Relaxed structures from a DFT study of interstitial O near the interface of amorphous HfO2 on amorphous Al2O3

They can include metastable forms and reference structures, such as a clean host or a free molecule. Learned potentials proposed many of the starting structures, and made any amorphous part.

A periodic cell (Al52Hf40O159), relaxed in r2SCAN:
251
Lattice="11 0 0 0 11 0 0 0 23.3476" pbc="T T T"
Hf 0.002 6.816 0.055
O 7.052 7.747 0.098
O 6.643 2.307 0.219
O 9.323 3.614 0.323
Hf 5.256 9.213 0.446
O 3.515 5.434 0.683
Hf 1.976 10.014 0.712
Hf 4.653 1.808 0.857
Hf 8.426 1.964 1.052
O 4.554 7.471 1.231
O 1.867 7.803 1.159
O 10.21 8.41 1.163
Hf 8.292 9.1 1.185
O 10.697 1.845 1.307
O 2.706 0.841 1.353
O 7.32 5.448 1.4
O 8.489 0.04 1.597
Hf 10.959 3.854 1.849
O 3.759 9.723 1.824
O 2.021 3.486 1.865
O 10.209 5.876 1.925
O 5.084 3.58 2.002
Hf 5.212 5.603 1.964
O 6.447 9.622 1.965
O 1.319 9.754 2.616
O 5.181 0.898 2.715
O 1.687 4.66 2.734
O 7.501 2.048 2.916
Hf 3.071 8.062 2.869
Hf 8.445 5.433 3.137
Hf 10.879 8.211 3.149
O 8.564 9.076 3.243
Hf 3.084 0.279 3.33
Hf 7.274 0.021 3.399
O 9.576 3.685 3.382
O 3.998 6.407 3.461
O 6.655 6.542 3.523
O 1.476 7.117 3.757
Hf 5.468 2.742 3.867
O 9.483 6.953 4.177
O 3.621 1.999 4.267
O 7.162 4.17 4.358
O 3.498 9.433 4.363
O 9.001 0.598 4.516
O 1.47 0.831 4.479
O 4.534 4.377 4.599
Hf 2.587 5.358 4.676
Hf 7.505 8.039 4.729
Hf 8.526 2.612 4.929
O 10.894 9.138 4.912
O 6.555 9.911 4.974
O 6.541 1.67 5.274
Hf 10.849 0.129 5.407
O 1.87 3.64 5.487
Hf 5.722 5.704 5.605
O 5.637 7.725 5.679
O 7.696 6.294 5.929
O 4.178 0.39 6.099
O 10.359 2.168 6.102
O 9.962 5.108 6.1
O 1.225 6.107 6.087
Hf 10.405 7.223 6.136
Hf 4.663 9.428 6.058
Hf 2.627 1.778 6.166
O 8.7 8.642 6.217
O 3.707 6.099 6.33
O 1.42 0.091 6.863
O 8.122 3.187 6.853
O 4.325 2.909 7.034
Hf 0.566 4.186 6.972
Hf 5.669 1.332 7.236
O 0.859 8.26 7.328
O 9.895 10.707 7.326
O 6.187 5.037 7.47
Hf 8.351 5.119 7.488
Hf 7.916 9.899 7.51
O 7.7 0.865 7.638
Hf 2.45 7.009 7.723
O 3.62 8.778 7.74
O 5.842 10.174 7.669
O 1.576 2.529 7.825
O 9.578 6.893 7.906
Hf 9.422 1.848 8.023
O 10.044 3.853 8.4
O 1.464 5.34 8.405
Hf 0.604 10.011 8.364
O 3.827 0.854 8.677
Hf 4.866 4.088 8.686
O 5.996 2.413 8.963
O 10.98 0.861 9.343
O 4.072 5.959 9.266
O 8.328 9.249 9.296
Hf 4.217 9.973 9.416
O 8.305 5.477 9.537
Hf 2.152 1.718 9.632
O 3.147 3.562 9.696
O 2.089 10.373 9.742
O 8.855 2.19 9.94
O 2.172 7.343 9.907
Hf 9.409 7.347 9.87
O 10.94 8.722 9.909
O 5.72 8.483 9.963
Hf 2.106 5.247 10.31
O 5.776 10.962 10.425
O 0.761 3.743 10.533
Hf 9.535 4.05 10.496
O 5.544 4.019 10.798
Hf 5.53 1.91 10.898
Hf 4.489 7.167 10.864
O 10.528 6.038 10.97
Hf 7.197 9.612 11.024
O 3.59 8.98 11.225
Hf 10.134 0.852 11.267
O 3.644 1.526 11.257
Hf 1.465 8.914 11.372
O 8.336 7.884 11.467
O 1.222 1.43 11.585
O 8.189 0.281 11.714
O 8.195 4.412 12.006
Al 6.476 4.788 12.032
O 3.176 5.956 11.996
O 6.105 6.53 11.987
O 10.102 2.698 12.085
O 10.912 10.114 12.08
Al 0.809 3.157 12.222
Al 2.678 1.189 12.736
O 6.401 2.051 12.691
Al 10.713 6.255 12.752
O 1.073 7.441 12.807
Al 7.456 7.333 12.963
O 6.808 9.095 12.962
O 0.596 4.752 13.067
O 2.062 10.427 13.18
Al 8.061 1.316 13.301
O 2.164 2.867 13.367
O 9.031 6.308 13.508
O 9.771 0.725 13.646
Al 2.726 6.575 13.643
O 4.168 0.62 13.665
O 6.545 4.648 13.807
Al 8.322 4.52 13.94
Al 0.269 10.649 13.857
O 3.485 8.177 13.997
Al 5.57 1.494 14.212
O 8.562 2.784 14.27
Al 3.503 9.986 14.258
O 6.992 0.437 14.484
O 4.328 5.894 14.518
Al 6.807 9.682 14.646
Al 1.465 4.006 14.687
O 6.732 7.308 14.722
O 0.79 1.132 14.922
Al 10.136 2.062 14.926
O 1.888 5.761 15.042
Al 4.866 7.555 15.045
Al 5.383 4.646 15.12
O 10.753 9.567 15.143
O 5.222 2.853 15.275
O 10.757 3.751 15.3
O 5.15 9.475 15.25
O 8.172 9.15 15.639
O 8.354 5.163 15.766
O 2.963 10.673 15.793
Al 8.167 7.261 15.9
O 2.317 3.109 16.004
Al 2.146 1.249 16.068
O 9.948 7.029 16.136
O 9.523 1.145 16.322
Al 10.128 5.102 16.39
Al 0.043 8.393 16.423
Al 9.278 10.35 16.371
O 4.373 7.491 16.734
O 5.857 4.939 16.847
Al 2.106 6.128 16.788
O 5.273 0.677 16.935
Al 5.485 2.342 17.004
Al 4.394 10.193 16.955
O 1.609 7.838 17.075
O 7.212 2.745 17.339
Al 7.585 4.55 17.324
O 0.588 5.411 17.308
O 7.394 7.144 17.524
Al 8.448 1.543 17.645
O 10.407 9.666 17.573
O 2.476 1.462 17.773
Al 2.596 3.303 17.8
O 8.062 10.835 17.773
O 9.449 4.244 17.88
O 3.117 5.179 17.857
Al 5.671 7.626 17.865
O 4.415 3.142 18.096
O 5.65 9.363 18.144
O 3.054 10.003 18.224
Al 4.801 4.888 18.438
Al 2.212 8.552 18.591
O 1.133 3.487 18.936
Al 0.051 4.964 18.969
Al 7.066 10.041 18.958
O 7.481 4.927 19.121
Al 10.835 10.344 19.148
O 9.112 1.936 19.216
O 5.461 6.523 19.192
Al 2.798 0.483 19.265
O 9.664 6.718 19.265
Al 7.913 6.782 19.313
O 0.747 8.893 19.547
O 0.969 0.572 19.628
Al 8.716 3.694 19.613
O 7.685 8.61 19.787
O 1.067 6.18 19.861
O 3.107 7.797 19.886
Al 1.085 2.281 20.206
O 4.767 4.466 20.236
Al 10.912 7.47 20.175
O 2.83 2.005 20.317
O 6.932 0.232 20.352
O 9.646 10.616 20.406
O 10.119 4.349 20.455
O 3.932 10.605 20.511
Al 8.526 1.108 20.757
Al 2.556 6.212 20.831
Al 5.58 5.878 20.951
Al 3.991 8.821 21.045
O 7.966 2.895 21.08
Al 3.804 3.2 21.127
O 7.25 6.688 21.169
Al 5.365 0.337 21.291
O 5.288 2.139 21.314
O 2.592 4.526 21.482
Al 7.31 8.455 21.548
O 5.676 9.158 21.656
O 0.315 2.523 21.811
O 4.254 6.831 21.757
O 10.544 8.141 21.784
Al 10.036 9.838 21.939
Al 6.545 3.154 22.008
Al 10.231 4.162 22.211
O 1.732 6.818 22.302
O 6.279 4.851 22.39
O 9.133 1.051 22.505
O 8.41 9.523 22.503
O 9.382 5.867 22.612
O 3.282 9.006 22.731
O 0.414 10.647 22.829
Al 10.824 1.325 22.984
O 3.482 2.841 22.988
Al 7.604 5.977 22.984
O 5.136 0.169 23.099
Al 2.444 4.251 23.292
O 0.642 4.702 23.339
Al 3.198 7.081 23.312

A periodic cell (Al52Hf40O159, charge +1, net moment 1 μB), relaxed in r2SCAN:
251
Lattice="11 0 0 0 11 0 0 0 23.3476" pbc="T T T"
Al 7.759 5.766 0.031
Hf 1.286 9.588 0.039
O 0.783 4.625 0.098
Hf 0.026 6.638 0.205
O 2.45 0.296 0.295
Hf 4.784 2.336 0.425
O 9.695 3.119 0.515
O 3.911 5.522 0.485
O 6.873 7.204 0.677
Hf 8.203 1.831 0.808
Hf 4.428 10.124 0.996
O 9.716 8.037 1.138
Hf 7.9 8.921 1.104
O 4.289 7.946 1.357
O 1.254 8.023 1.399
O 8.499 10.927 1.444
O 1.078 2.113 1.582
O 7.559 5.001 1.647
Hf 5.401 5.821 1.911
O 6.16 9.853 1.908
O 4.392 1.148 1.973
O 5.122 3.761 1.968
O 0.656 10.59 1.972
Hf 0.082 3.855 2.141
O 10.41 5.806 2.093
O 3.031 10.018 2.485
O 7.064 1.756 2.595
Hf 2.385 0.98 2.74
O 10.872 10.089 2.896
Hf 10.598 7.882 3.033
O 1.697 4.315 3.059
Hf 2.883 7.998 3.05
O 8.296 8.951 3.167
O 3.901 6.288 3.286
Hf 7.334 10.874 3.411
O 9.563 3.473 3.516
Hf 8.344 5.183 3.477
O 6.552 6.408 3.574
Hf 5.357 2.67 3.714
O 1.308 6.996 3.737
O 3.54 1.884 4.163
O 9.36 6.843 4.22
O 1.293 0.872 4.41
O 7.088 3.883 4.393
O 8.969 0.466 4.478
O 4.527 4.275 4.603
Hf 2.58 5.195 4.607
Hf 7.423 7.914 4.777
O 3.283 8.656 4.835
O 6.37 9.741 4.83
O 10.819 8.899 4.911
O 6.491 1.482 5.117
Hf 8.468 2.412 5.069
Hf 10.81 10.909 5.348
O 1.925 3.517 5.586
Hf 5.671 5.55 5.722
O 7.716 5.984 5.769
O 5.746 7.578 5.935
O 4.184 0.27 6.087
Hf 2.612 1.608 6.108
O 10.287 1.97 6.132
O 10.034 5.022 6.116
O 1.298 6.019 6.098
Hf 10.512 7.144 6.133
Hf 4.632 9.287 6.069
O 8.606 8.54 6.222
O 3.772 5.907 6.457
O 1.414 10.936 6.747
O 8.101 3.111 6.897
O 4.37 2.811 7.011
Hf 0.637 4.109 7.021
Hf 5.664 1.225 7.201
O 0.898 8.166 7.347
O 9.92 10.544 7.328
O 7.751 0.777 7.5
Hf 8.415 5.04 7.501
O 6.263 4.978 7.574
Hf 7.924 9.793 7.565
Hf 2.521 6.924 7.719
O 5.875 10.107 7.715
O 1.583 2.368 7.823
O 3.663 8.683 7.844
O 9.568 6.863 7.88
Hf 9.468 1.73 8.056
Hf 0.646 9.921 8.346
O 10.066 3.75 8.402
O 1.479 5.288 8.434
O 3.857 0.768 8.655
Hf 4.88 3.989 8.68
O 6.01 2.308 8.954
O 4.098 5.874 9.304
O 10.979 0.76 9.351
O 8.392 9.225 9.358
Hf 4.273 9.908 9.429
O 8.37 5.423 9.548
Hf 2.214 1.633 9.621
O 3.156 3.493 9.692
O 2.119 10.323 9.743
O 2.194 7.278 9.93
Hf 9.43 7.296 9.873
O 10.977 8.666 9.909
O 8.873 2.132 9.976
O 5.788 8.424 10.01
Hf 2.152 5.204 10.327
O 5.837 10.909 10.441
Hf 9.566 4.002 10.518
O 0.757 3.749 10.558
O 5.602 3.952 10.801
Hf 5.616 1.851 10.905
Hf 4.538 7.105 10.867
O 10.533 6.019 11.006
Hf 7.246 9.579 11.058
O 3.718 1.478 11.236
O 3.625 8.921 11.225
Hf 10.179 0.809 11.288
Hf 1.508 8.864 11.341
O 8.362 7.835 11.484
O 1.279 1.42 11.582
O 8.237 0.25 11.773
O 3.202 5.933 12.013
O 6.133 6.457 12.025
O 10.148 2.658 12.123
O 8.243 4.402 12.057
Al 6.508 4.713 12.068
O 10.979 10.09 12.104
Al 0.856 3.141 12.229
Al 2.746 1.194 12.723
O 6.488 2.073 12.715
Al 10.734 6.251 12.768
O 1.106 7.43 12.824
Al 7.471 7.302 12.965
O 6.824 9.068 12.989
O 0.634 4.75 13.094
O 2.132 10.45 13.223
Al 8.134 1.312 13.339
O 2.248 2.898 13.347
O 4.272 0.624 13.619
O 9.056 6.32 13.562
Al 2.726 6.606 13.62
O 9.824 0.705 13.694
O 6.568 4.553 13.864
Al 0.345 10.656 13.867
Al 8.362 4.517 13.981
O 3.539 8.187 13.99
Al 5.637 1.524 14.199
O 8.639 2.789 14.314
Al 3.588 10.014 14.256
O 7.027 0.451 14.535
O 4.357 5.834 14.477
Al 1.526 4.092 14.664
O 6.739 7.281 14.727
Al 6.832 9.684 14.657
O 0.882 1.202 14.871
Al 10.237 2.108 14.912
Al 4.886 7.502 14.999
Al 5.364 4.572 15.131
O 1.932 5.846 15.069
O 10.83 9.629 15.209
O 5.176 9.487 15.3
O 5.229 2.749 15.428
O 10.848 3.805 15.356
O 8.231 9.156 15.602
O 8.428 5.188 15.789
Al 8.217 7.275 15.847
O 3.112 10.857 15.772
Al 2.199 1.371 16.027
O 2.42 3.22 15.977
O 9.986 7.065 16.191
O 9.697 1.208 16.332
Al 9.323 10.411 16.334
Al 10.266 5.185 16.435
Al 0.049 8.446 16.495
O 4.274 7.314 16.661
Al 2.305 6.283 16.798
O 5.846 4.881 16.868
Al 4.342 10.311 17.001
O 1.63 7.944 17.139
Al 5.533 2.37 17.202
Al 7.629 4.681 17.325
O 5.367 0.682 17.45
O 7.27 2.857 17.394
O 0.739 5.545 17.372
O 7.356 7.149 17.44
O 8.018 0.003 17.567
Al 8.558 1.67 17.557
O 10.342 9.69 17.628
O 2.48 1.583 17.743
Al 2.532 3.419 17.773
Al 5.61 7.603 17.767
O 9.601 4.399 17.941
O 3.19 5.186 17.908
O 5.48 9.307 18.017
O 2.949 10.117 18.196
O 4.409 3.163 18.412
Al 4.9 4.973 18.434
Al 6.792 10.34 18.608
Al 2.111 8.702 18.655
O 1.165 3.587 18.954
Al 0.154 5.094 19.039
O 9.199 2.053 19.132
O 7.626 5.155 19.069
O 5.33 6.578 19.136
Al 2.683 0.561 19.243
Al 8.028 7.027 19.204
Al 10.676 10.409 19.219
O 9.752 6.922 19.446
O 7.635 8.922 19.404
O 0.848 0.664 19.553
Al 8.828 3.855 19.566
O 0.693 9.034 19.669
O 3.06 7.959 19.917
O 6.707 0.485 20.058
O 1.099 6.277 20.064
Al 0.975 2.34 20.18
O 2.734 2.046 20.308
O 5.357 4.445 20.255
Al 3.96 3.267 20.424
Al 10.992 7.613 20.422
O 9.419 10.758 20.384
Al 8.285 1.285 20.506
O 3.799 10.723 20.509
O 10.246 4.281 20.557
O 7.843 3.036 20.815
Al 2.702 6.387 20.793
Al 5.817 6.099 20.897
O 7.311 7.045 20.936
Al 4.035 8.971 21.027
Al 7.26 8.782 21.111
Al 5.318 0.358 21.242
O 2.989 4.633 21.156
O 5.067 2.294 21.458
O 5.688 9.442 21.451
Al 6.42 3.515 21.615
O 4.436 7.019 21.624
O 0.512 2.491 21.904
O 0.086 8.176 22.135
Al 9.464 10.594 22.135
O 8.462 1.025 22.299
O 6.48 5.125 22.341
Al 10.386 3.926 22.35
O 8.31 9.289 22.442
O 2.066 6.547 22.559
O 3.203 9.007 22.695
O 9.433 5.6 22.772
O 0.023 10.928 22.781
Al 2.567 4.694 22.933
O 5.251 0.422 23.036
Al 1.5 1.759 23.217
O 2.934 2.952 23.236
Al 3.63 7.211 23.221
O 6.692 2.783 23.295

A periodic cell (Al52Hf40O159, charge +2), relaxed in r2SCAN:
251
Lattice="11 0 0 0 11 0 0 0 23.3476" pbc="T T T"
Al 7.749 5.761 0.027
Hf 1.285 9.563 0.017
O 0.775 4.617 0.097
Hf 0.012 6.623 0.193
O 2.445 0.282 0.29
Hf 4.781 2.335 0.425
O 9.688 3.117 0.517
O 3.91 5.521 0.49
O 6.846 7.192 0.682
Hf 8.2 1.832 0.81
Hf 4.409 10.132 0.992
O 9.68 8.007 1.122
Hf 7.87 8.904 1.099
O 1.225 8.027 1.397
O 4.266 7.958 1.361
O 8.507 10.918 1.472
O 1.055 2.092 1.587
O 7.555 5 1.647
Hf 5.392 5.813 1.916
O 6.151 9.861 1.907
O 4.381 1.144 1.975
O 5.119 3.758 1.975
O 0.696 10.555 1.989
Hf 0.073 3.85 2.137
O 10.403 5.801 2.091
O 3.004 10.024 2.498
O 7.06 1.752 2.603
Hf 2.384 0.995 2.752
O 10.771 10.147 2.798
O 1.698 4.301 3.049
Hf 10.573 7.884 3.004
Hf 2.866 7.995 3.053
O 8.287 8.939 3.16
O 3.887 6.287 3.285
Hf 7.335 10.871 3.412
O 9.557 3.474 3.517
Hf 8.341 5.182 3.468
O 6.546 6.409 3.583
Hf 5.356 2.672 3.721
O 1.286 6.999 3.734
O 3.54 1.888 4.174
O 9.36 6.844 4.218
O 1.279 0.876 4.409
O 7.086 3.891 4.396
O 8.957 0.476 4.494
O 4.525 4.279 4.608
Hf 2.573 5.191 4.599
Hf 7.421 7.913 4.779
O 3.287 8.652 4.833
O 10.823 8.96 4.823
O 6.379 9.744 4.843
O 6.484 1.494 5.134
Hf 8.455 2.422 5.074
Hf 10.798 10.951 5.372
O 1.919 3.516 5.584
Hf 5.666 5.559 5.726
O 7.715 5.995 5.781
O 5.756 7.587 5.956
O 4.187 0.274 6.095
Hf 2.621 1.62 6.121
O 10.286 1.99 6.142
O 10.023 5.027 6.115
O 1.282 6.019 6.085
Hf 10.49 7.139 6.113
Hf 4.631 9.291 6.071
O 8.648 8.556 6.196
O 3.761 5.923 6.441
O 1.417 10.954 6.756
O 8.091 3.112 6.908
O 4.361 2.817 7.026
Hf 0.627 4.101 7.015
Hf 5.662 1.229 7.215
O 0.872 8.189 7.304
O 9.922 10.558 7.335
O 7.746 0.774 7.524
Hf 8.405 5.043 7.51
O 6.249 4.992 7.584
Hf 7.926 9.791 7.555
Hf 2.492 6.931 7.686
O 5.874 10.102 7.721
O 1.587 2.375 7.829
O 3.647 8.684 7.839
O 9.57 6.859 7.872
Hf 9.462 1.733 8.07
Hf 0.657 9.933 8.345
O 10.059 3.757 8.405
O 1.491 5.277 8.414
O 3.863 0.764 8.665
Hf 4.867 4 8.692
O 6.005 2.325 8.962
O 4.062 5.919 9.311
O 8.394 9.216 9.345
O 10.986 0.763 9.354
Hf 4.284 9.892 9.423
Hf 2.22 1.642 9.629
O 8.368 5.431 9.558
O 3.148 3.515 9.702
O 2.127 10.321 9.754
O 2.049 7.294 9.88
Hf 9.426 7.29 9.869
O 10.967 8.681 9.912
O 8.878 2.134 9.987
O 5.818 8.422 10.009
Hf 2.116 5.224 10.324
O 0.758 3.736 10.549
Hf 9.573 4.002 10.525
O 5.83 10.903 10.46
O 5.596 3.972 10.807
Hf 5.617 1.851 10.907
Hf 4.63 7.068 10.884
O 10.552 6.016 10.995
Hf 7.265 9.588 11.062
O 3.72 1.495 11.237
O 3.622 8.84 11.175
Hf 10.186 0.819 11.295
Hf 1.503 8.875 11.346
O 8.389 7.846 11.49
O 1.286 1.419 11.586
O 8.241 0.259 11.773
O 3.197 5.981 11.979
O 6.187 6.438 12.039
O 10.163 2.667 12.131
O 8.261 4.391 12.067
Al 6.529 4.682 12.087
O 10.982 10.092 12.102
Al 0.873 3.143 12.229
Al 2.754 1.196 12.726
O 6.492 2.087 12.714
Al 10.744 6.252 12.764
O 1.106 7.439 12.825
Al 7.509 7.303 12.976
O 6.835 9.064 12.985
O 0.672 4.763 13.075
O 2.144 10.439 13.209
Al 8.14 1.315 13.345
O 2.262 2.9 13.347
O 4.281 0.619 13.609
O 9.075 6.313 13.559
Al 2.721 6.621 13.608
O 9.835 0.706 13.687
O 6.582 4.544 13.879
Al 0.353 10.655 13.871
Al 8.377 4.514 13.998
O 3.554 8.188 13.975
Al 5.641 1.525 14.198
O 8.647 2.784 14.32
Al 3.6 10.013 14.257
O 7.03 0.45 14.528
O 4.369 5.828 14.451
Al 1.543 4.096 14.661
O 6.755 7.279 14.726
Al 6.84 9.684 14.656
O 0.895 1.2 14.862
Al 10.248 2.108 14.911
Al 4.9 7.502 14.987
Al 5.368 4.564 15.136
O 1.953 5.851 15.066
O 10.84 9.628 15.21
O 10.856 3.815 15.336
O 5.183 9.481 15.295
O 5.23 2.741 15.433
O 8.239 9.158 15.603
O 8.438 5.186 15.793
O 3.124 10.86 15.768
Al 8.223 7.282 15.859
Al 2.206 1.372 16.028
O 2.425 3.22 15.977
O 9.993 7.065 16.192
O 9.709 1.208 16.332
Al 9.33 10.411 16.34
Al 10.273 5.186 16.434
Al 0.057 8.445 16.497
O 4.279 7.296 16.645
Al 2.321 6.285 16.799
O 5.85 4.88 16.867
Al 4.342 10.309 17.006
O 1.638 7.942 17.14
Al 5.54 2.36 17.207
Al 7.634 4.677 17.325
O 7.276 2.854 17.393
O 0.749 5.542 17.367
O 7.358 7.146 17.442
O 5.383 0.669 17.462
O 8.026 0.003 17.568
Al 8.567 1.67 17.557
O 10.349 9.688 17.631
O 2.486 1.581 17.742
Al 2.54 3.417 17.773
Al 5.61 7.594 17.762
O 9.611 4.395 17.942
O 3.197 5.182 17.91
O 5.476 9.296 18.012
O 2.949 10.118 18.195
O 4.415 3.156 18.411
Al 4.906 4.964 18.435
Al 6.783 10.347 18.598
Al 2.111 8.703 18.657
O 1.172 3.584 18.952
Al 0.161 5.089 19.036
O 9.201 2.048 19.136
O 7.632 5.15 19.069
O 5.332 6.572 19.134
Al 2.682 0.561 19.244
Al 8.027 7.028 19.205
Al 10.677 10.408 19.223
O 9.75 6.921 19.443
O 7.631 8.926 19.401
O 0.849 0.663 19.556
Al 8.834 3.85 19.568
O 0.697 9.035 19.675
O 3.062 7.954 19.914
O 6.708 0.485 20.061
O 1.098 6.274 20.066
Al 0.974 2.34 20.181
O 2.734 2.046 20.312
O 5.359 4.439 20.253
Al 3.96 3.265 20.427
Al 10.991 7.611 20.415
O 9.427 10.755 20.4
Al 8.286 1.28 20.511
O 3.799 10.721 20.507
O 10.256 4.273 20.555
O 7.856 3.034 20.828
Al 2.703 6.383 20.793
Al 5.816 6.096 20.895
O 7.309 7.045 20.937
Al 4.036 8.968 21.019
Al 7.255 8.783 21.105
Al 5.318 0.355 21.242
O 2.99 4.63 21.164
O 5.066 2.295 21.467
O 5.684 9.442 21.455
Al 6.423 3.512 21.615
O 4.434 7.014 21.623
O 0.506 2.474 21.908
O 0.081 8.176 22.132
Al 9.453 10.585 22.15
O 8.448 1.014 22.312
Al 10.381 3.913 22.345
O 6.473 5.121 22.341
O 8.293 9.285 22.45
O 2.062 6.546 22.565
O 3.202 9.004 22.687
O 9.424 5.589 22.767
O 10.995 10.92 22.842
Al 2.564 4.691 22.938
O 5.247 0.42 23.039
Al 1.495 1.747 23.222
Al 3.632 7.208 23.218
O 6.692 2.785 23.303
O 2.925 2.947 23.253
